DFT results

Within r²SCAN+rVV10, the ligand transfer F* + TiCl4 → Cl* + TiFCl3, which hands Cl to a top Sc atom (originally bonded to 5 F; already with 2 Cl in place of as many F) on ScF3(100), fivefold site (1.62 nm² supercell) (remark: other bonds change too; the saddle covers only part of the step) is found to have a Bader charge of the reacting F atom at the transition state of -0.72 e, a Bader charge of the reacting Ti atom at the transition state of 2.12 e and a Bader charge of the reacting Cl atom at the transition state of -0.71 e.